Simulation summary

With ωB97X-D3(BJ), we obtain for the transition state of the gas-phase silylation RhCp(CO)2 + SiH4 → Rh(SiH3)(CO)2 + CpH (singlet path, step 1 of 2) a r_H–C (bond formed during the reaction) of 2.67 Å and a Mayer bond order for the hydrogen–carbon bond established in the course of the reaction of 0.00.
With ωB97X-D3(BJ), we obtain for the reactant complex of the gas-phase reaction Hf(CH3O)(MeCp)2(CH3) + C6H5OH → Hf(OC6H5)(CH3O)(MeCp)(CH3) + MeCpH (singlet; second reactant: a molecular model of a phenolic hydroxyl; surface modeled: an oxidised carbon mask, or a resist; MeCpH: 1-methylcyclopentadiene) a r_H–C (bond formed during the reaction) of 3.05 Å and a Mayer bond order for the hydrogen–carbon bond established in the course of the reaction of 0.00.